{"formula": "monoclinic Ba3(SeO3)2I2", "sg": "C2/c", "xc": "r2SCAN", "average QTAIM atomic volume of Ba [Å³]": 25.8, "average QTAIM atomic volume of Se [Å³]": 18.4, "average QTAIM atomic volume of I [Å³]": 51.6, "average QTAIM atomic volume of O [Å³]": 16.6}
{"formula": "TiV4Ru5", "sg": "P4/mmm", "xc": "r2SCAN", "average QTAIM atomic volume of Ti [Å³]": 8.8, "average QTAIM atomic volume of V [Å³]": 9.4, "average QTAIM atomic volume of Ru [Å³]": 18.0}
{"formula": "CuPdIrS4", "sg": "Imma", "xc": "r2SCAN", "average QTAIM atomic volume of Cu [Å³]": 14.3, "average QTAIM atomic volume of Pd [Å³]": 13.9, "average QTAIM atomic volume of Ir [Å³]": 15.2, "average QTAIM atomic volume of S [Å³]": 19.5}
{"formula": "tetragonal Y5ZnIn4", "sg": "P4/mmm", "xc": "r2SCAN", "average QTAIM atomic volume of Y [Å³]": 18.4, "average QTAIM atomic volume of Zn [Å³]": 26.9, "average QTAIM atomic volume of In [Å³]": 34.4}
{"formula": "La3AlGe2", "sg": "Pnma", "xc": "r2SCAN", "average QTAIM atomic volume of La [Å³]": 26.8, "average QTAIM atomic volume of Al [Å³]": 17.3, "average QTAIM atomic volume of Ge [Å³]": 34.2}
{"formula": "triclinic PdAuBr4", "sg": "P-1", "xc": "r2SCAN+rVV10", "average QTAIM atomic volume of Pd [Å³]": 18.6, "average QTAIM atomic volume of Au [Å³]": 24.6, "average QTAIM atomic volume of Br [Å³]": 30.5}
{"formula": "orthorhombic (NH4)2H2P2O6", "sg": "Pccn", "xc": "r2SCAN+rVV10", "average QTAIM atomic volume of N [Å³]": 16.8, "average QTAIM atomic volume of H [Å³]": 2.4, "average QTAIM atomic volume of P [Å³]": 5.6, "average QTAIM atomic volume of O [Å³]": 18.6}
{"formula": "Mn2Co4Zn2C", "sg": "I4/mmm", "xc": "r2SCAN", "average QTAIM atomic volume of Mn [Å³]": 10.4, "average QTAIM atomic volume of Co [Å³]": 11.6, "average QTAIM atomic volume of Zn [Å³]": 12.4, "average QTAIM atomic volume of C [Å³]": 8.6}
{"formula": "monoclinic Li2V18O39", "sg": "C2/m", "xc": "r2SCAN+U", "average QTAIM atomic volume of Li [Å³]": 3.7, "average QTAIM atomic volume of V [Å³]": 7.0, "average QTAIM atomic volume of O [Å³]": 13.5}
{"formula": "NZP-type CsHf2(PO4)3", "xc": "r2SCAN", "average QTAIM atomic volume of Cs [Å³]": 33.8, "average QTAIM atomic volume of Hf [Å³]": 10.0, "average QTAIM atomic volume of P [Å³]": 2.7, "average QTAIM atomic volume of O [Å³]": 16.5}
{"formula": "trigonal Na3TcO5", "sg": "P3121", "xc": "r2SCAN", "average QTAIM atomic volume of Na [Å³]": 8.4, "average QTAIM atomic volume of Tc [Å³]": 9.8, "average QTAIM atomic volume of O [Å³]": 16.4}
{"formula": "LiBa4W2N7", "sg": "P2/c", "xc": "r2SCAN", "average QTAIM atomic volume of Li [Å³]": 3.4, "average QTAIM atomic volume of Ba [Å³]": 25.4, "average QTAIM atomic volume of W [Å³]": 12.6, "average QTAIM atomic volume of N [Å³]": 18.5}